Simulation summary

| Compound | Space group | System | Theory | Remark | Result |
|---|---|---|---|---|---|
| AlGaP2 | P-4m2, #115 | periodic 2/2 multilayer | DFT (PBEsol) | doubtful | average electron effective mass 0.34 m_e |
| ZrSnGeSiO8 | Pm, #6 | periodic 1/1 multilayer | DFT (PBEsol) | - | hole effective mass (harmonic mean over directions) 1.657 m_e |